{"formula": "N2H4 adsorbed on Ru(0001) precovered with 9.8 O per nm²", "case": "1.02 nm² cell", "xc": "rev-vdW-DF2", "shortest interfacial N–Ru bond, adsorbate N to surface Ru [Å]": 2.20, "r(N–H) within the adsorbate [Å]": 1.03, "intramolecular N–N bond length of the adsorbed species [Å]": 1.47}